Task: estimate the WC result for a BeZnS₂(1 0 0) slab (Pna2₁, No. 33) (slab thickness = 9.3 Å).
Answer: computed Eg (direct) 3.129 eV

Task: estimate the LDA result for a Sc₃NiCu₂(0 1 0) slab (Cmmm, No. 65) (slab thickness = 13.4 Å).
Answer: electron work function 3.68 eV

Q: What does r²SCAN+D3(BJ) give for NbWS4 (Cm)?
A: The density of states within about 0.4 eV of the Fermi energy is 0.354 states/eV per atom.

Task: estimate the r2SCAN result for a neutral iridium-on-indium antisite defect (12-fold site) in Sc₂IrPtIn₄ (Amm2, No. 38) (24-atom supercell).
Answer: mean radial displacement of the defect's first coordination shell (positive outward) -0.147 Å and max. displacement of host atoms 0.398 Å

Task: estimate the PBEsol result for a neutral vacant cesium site in Cs₂AgPbCl₆ (I4/mmm, No. 139) (40-atom supercell).
Answer: density of states within about 0.4 eV of the Fermi energy 0.185 states/eV per atom

Task: estimate the HSEsol result for a cadmium-for-boron substitution in Mg₃BN₃ (P4/mmm, No. 123) (substituted fraction x = 1/4).
Answer: computed maximum bandgap in the neighbourhood of the Fermi energy 1.282 eV, computed E_gap (HOMO-LUMO) 0.000 eV, total magnetization of the cell 1 Bohr magnetons and max. atomic spin moment ms 0.206 Bohr magnetons

Q: What does mBEEF give for a zirconium-for-niobium substitution in Nb₂Ni (I4/mcm, No. 140) (substituted fraction x = 1/16) (remark: doubtful: it includes the strain energy of another functional's geometry)?
A: The substitution energy is -0.13 eV.

Q: What does r2SCAN give for In2Al3P2As3 (C2)?
A: The hole effective mass mh* harmonically averaged over directions is 0.267 m₀.

Task: estimate the PET-OMat-S (machine-learned potential) result for NiCuZnAl (F4̄3m, No. 216).
Answer: Voigt–Reuss–Hill shear modulus 50.14 GPa, Young's modulus (Voigt–Reuss–Hill average) 133.8 GPa, elastic stiffness c11 157.1 GPa, elastic stiffness c12 123.6 GPa, elastic stiffness c44 100.1 GPa and νH 0.335

Q: What does LDA give for Ta₃V₂Pd (Cmmm, No. 65)?
A: The density of states within about 0.4 eV of the Fermi energy is 1.020 states/eV per atom.

Task: estimate the HSE06 result for the (11-20) surface of Ti2AlC (R3m) (7.6 Å film).
Answer: density of states within about 0.2 eV of the Fermi energy 0.435 states/eV per atom

Task: estimate the r2SCAN result for a neutral vacant aluminum site in InAlBSb₃ (Imm2, No. 44) (30-atom supercell).
Answer: density of states within about 0.4 eV of the Fermi energy 0.239 states/eV per atom

Q: What does LDA give for a Mo₂Ru₅(112̄0) slab (R3̄m, No. 166) (slab thickness = 5.4 Å)?
A: The electron work function is 4.38 eV.

Q: What does vdW-DF3-opt1 give for a CoSn₄(0 1 0) slab (Ccce, No. 68) (slab thickness = 23.0 Å) (remark: doubtful: it includes the strain energy of another functional's geometry)?
A: The γ_surf is 0.64 J/m2.

Task: estimate the r²SCAN+rVV10 result for Mn₄Al₁₃Si₄ (I4̄m2, No. 119) (remark: doubtful: the run may have ended in a false, metastable or unconverged electronic or spin state).
Answer: max. atomic spin moment ms 0.698 Bohr magnetons

Q: What does PBEsol give for a Zr₆C₅O(0 1 0) slab (C2/m, No. 12) (slab thickness = 4.9 Å)?
A: The γ_surf is 3.97 J/m2.

Q: What does HSEsol give for a (110)-cut slab of ZrTiO₄ (approximately 7 Å in thickness, {100}-oriented with respect to the parent tetragonal axes)?
A: The valence band maximum below the vacuum level is 8.65 eV.

Q: What does r2SCAN give for an antimony-for-arsenic substitution (site 3 of 3) in Ga₈P₅As₃ (P1, No. 1) (substituted fraction x = 1/6)?
A: The a-axis length is 3.934 Å, the b lattice parameter is 8.776 Å, the lattice constant c is 10.41 Å, the average distance from the dopant site to its 4 nearest neighbors is 2.573 Å and the per-atom volume change ΔV/V0 is 1.548 %.

Q: What does AM05 give for an Y₃C₂(112̄0) slab (R3̄m, No. 166) (slab thickness = 5.4 Å) (remark: doubtful: it includes the strain energy of another functional's geometry)?
A: The γ_surf is 1.62 J/m2.

Task: estimate the PBEsol result for a neutral zirconium-on-titanium antisite defect (site 1 of 2) in Zr₄Ti₃N₇ (P1̄, No. 2) (28-atom supercell).
Answer: density of states within about 0.4 eV of the Fermi energy 0.364 states/eV per atom

Task: estimate the r²SCAN+D3(BJ)+SOC result for a Ta₄Pt(1 0 0) slab (I4/m, No. 87) (slab thickness = 3.5 Å).
Answer: electron work function 3.73 eV

Q: What does HSE06 give for a phosphorus-for-oxygen substitution (site 1 of 2) in LuH₂O₂Cl (Pnma, No. 62) (substituted fraction x = 1/16)?
A: The computed maximum bandgap in the neighbourhood of the Fermi energy is 2.289 eV, the computed E_gap (HOMO-LUMO) is 1.530 eV and the total magnetization of the cell is 1 Bohr magnetons.

Q: What does r2SCAN give for a Hf₄RhCu(1 0 1) slab (P4/mmm, No. 123) (slab thickness = 12.2 Å)?
A: The density of states within about 0.2 eV of the Fermi energy is 0.730 states/eV per atom.

Task: estimate the LDA result for a neutral vacant sulfur site in a sheet of SiS (48-atom supercell, Si-rich conditions) (remark: doubtful: it includes the strain energy of another functional's geometry).
Answer: E_f 1.33 eV